LAK run on O vacancy in monoclinic HfO2(010) stack with TiN(001) electrodes and 3.7 extra O per nm², monoclinic HfO2 region, 6.7 Å away from the last atomic plane of the electrode at interface 2, bonded to 3×Hf, 9.4×10¹³ cm⁻² (remark: one site in one model; includes a wider rearrangement of the stack; a lone defect's would differ; not checked against measurements) finished: E_f at the electrode's E_F (O2 molecule reference) = 5.95 eV, energy to scavenge this O into the electrode by exchange with an inner N, which moves towards or into the interface (ΔE < 0 favourable) = 7.22 eV, gettering energy of this site's O at pre-existing N vacancies in the electrode (negative = favorable) = 1.77 eV, ΔE for O transfer from this site to the nearest interface (negative = exothermic) = 3.67 eV